{"formula": "strontium thioaluminate", "sg": "#43", "xc": "r2SCAN", "formation energy [eV/atom]": -1.66}
{"formula": "Th2AsCl2", "sg": "#166", "xc": "PBE", "formation energy [eV/atom]": -1.66}
{"formula": "Cs2AgYBr6", "sg": "#225", "xc": "HSE06", "formation energy [eV/atom]": -1.77}
{"formula": "LiMgNi4B3", "sg": "#21", "xc": "r2SCAN", "formation energy [eV/atom]": -0.35}
{"formula": "FeGaAs2", "sg": "I-42d", "xc": "r2SCAN", "formation energy [eV/atom]": -0.11}
{"formula": "RbNdO2", "sg": "R-3m", "xc": "r2SCAN", "formation energy [eV/atom]": -2.80}
{"formula": "LaAcMo2N6", "sg": "#146", "xc": "r2SCAN+D4", "formation energy [eV/atom]": -1.16}
{"formula": "GdRhPb2", "sg": "#63", "xc": "r2SCAN", "formation energy [eV/atom]": -0.50}
{"formula": "MgTiSeCl3", "sg": "#156", "xc": "r2SCAN+U+rVV10", "formation energy [eV/atom]": -1.81}
{"formula": "full-Heusler GdPd2Sn", "xc": "PBE", "formation energy [eV/atom]": -0.82}
{"formula": "praseodymium diphosphide", "sg": "#14", "xc": "PBE", "formation energy [eV/atom]": -1.04}
{"formula": "Sr2TaMoO6", "sg": "#225", "xc": "r2SCAN+U", "formation energy [eV/atom]": -3.08}
{"formula": "fcc palladium monohydride", "xc": "PBEsol", "formation energy [eV/atom]": -0.16}
{"formula": "ordered Cs0.8K0.2F", "sg": "#87", "xc": "r2SCAN", "formation energy [eV/atom]": -2.85}
{"formula": "Zr2TiAl3Si4", "sg": "#65", "xc": "PBE", "formation energy [eV/atom]": -0.56}
{"formula": "Co4Fe5Ge3O16", "sg": "#8", "xc": "r2SCAN+U", "formation energy [eV/atom]": -1.62}